First-principles data

Compound, Space group, Method, Electronic density of states near the Fermi level (within about 0.4 eV) [states/eV per atom], Electron spin polarization in an energy window around EF [%], Largest single-site spin moment (m_max) [μB]
Ti4Cu2O, Fd-3m, HSE03, 0.406, -17.11, 0.482
IrNi₆Ag, P4/mmm, DFT (PBEsol), 1.510, -24.74, 0.501